Au₇Zn₂Ga₂ [#44], (010) face, 12.4 Å film; DFT (PBEsol); work function: 4.78 eV
PtTa₂S₄Se₂, phosphorus dopant on a selenium site in a sheet, 1 in 10; GAM (remark: doubtful); work function: 5.14 eV
Nb8Ir [I4/mmm], (100) surface, 19.4 Å film; DFT (PBEsol); work function: 3.85 eV
ReO₃ [#191], (101̄0) face, 12.3 Å film; vdW-DF-cx; work function: 6.50 eV; vs observed: ReO3 (Pm-3m): work function 6.75 eV (film, polycrystalline)
TiMoSe₄, arsenic dopant on a selenium site (next to 1 Mo and 2 Ti) in a sheet, 6.25% As; HSEsol; work function: 5.53 eV
Zr2Ni4ZnAl [P-3m1], (10-10) surface, 3.5 Å film; MS-B86bl; work function: 3.44 eV
ScMn4P2 [P42/mnm], (001) surface, 9.1 Å film; r2SCAN-L (remark: doubtful); work function: 4.30 eV
MgLaPdAg [#160], (112̄0) face, 7.0 Å film; DFT (PBEsol); work function: 3.52 eV
In6Ga2Bi [C2/m], (010) surface, 9.4 Å film; HISS; work function: 4.09 eV
half-Heusler ScPtSn, (110) face, 4.5 Å film; BEEF-vdW; work function: 4.29 eV
MgTm [#221], (110) face, 5.4 Å film; DFT (r2SCAN); work function: 3.31 eV
SnSeTe [#12], (100) face, 17.5 Å film; rMGGAC; work function: 5.12 eV
W₂IrRh [#139], (100) face, 5.8 Å film; rMS-RPBEl; work function: 4.55 eV
Cu4As [I4/m], (100) surface, 8.7 Å film; BEEF-vdW; work function: 4.57 eV
Sr₂PtZn [#11], (100) face, 11.5 Å film; HISS; work function: 3.06 eV
Hf2InB2 [Cmmm], (110) surface, 9.1 Å film; hybrid DFT (HSE06); work function: 3.67 eV
CoIn [P6/mmm], (10-10) surface, 10.4 Å film; DFT (PBEsol); work function: 4.35 eV
Au₂CuSn₄ [#12], (001) face, 5.9 Å film; HSE12 (remark: doubtful); work function: 4.25 eV
SrCa5Mg4 [P4/mmm], (110) surface, 11.1 Å film; DFT (r2SCAN); work function: 3.03 eV
Ta₉Nb₂ [#12], (001) face, 10.9 Å film; DFT (PBEsol); work function: 3.82 eV
TaPt2Se3Te3 [Cm], (010) surface, 5.8 Å film; hybrid DFT (HSE06); work function: 5.14 eV
MgTaRh₂ [#123], (110) face, 10.7 Å film; DFT (r2SCAN); work function: 4.47 eV
Ru₂CoAl₂ [#139], (001) face, 14.0 Å film; DFT (LDA); work function: 3.40 eV
AgCu₂Al₄ [#107], (100) face, 4.1 Å film; v2-sregTM (remark: doubtful: the cell's symmetry or starting geometry may have kept it from a lower structure); work function: 4.30 eV
FeCo₂Ni₂ [#166], (101̄1) face, 8.5 Å film; DFT (PBEsol); work function: 4.73 eV
Ti2TaNi2Al5 [P4/mbm], (100) surface, 17.2 Å film; hybrid DFT (HSE06); work function: 4.08 eV
Rh₆Zn₅B [#71], (010) face, 8.9 Å film; r2SCAN+SOC; work function: 4.32 eV
La2AsSe [P4/mmm], (110) surface, 6.1 Å film; hybrid DFT (HSE06); work function: 2.66 eV
TaPd₂ [#139], (001) face, 16.7 Å film; r2SCAN+SOC; work function: 5.09 eV
Rh₂Pd [#139], (100) face, 8.1 Å film; hybrid DFT (HSE06); work function: 4.62 eV
Ti₄Nb₄Rh [#139], (110) face, 13.6 Å film; hybrid DFT (HSE06); work function: 4.86 eV
Sc₄TiIn₅ [#123], (101) face, 9.3 Å film; DFT (r2SCAN) (remark: doubtful); work function: 3.71 eV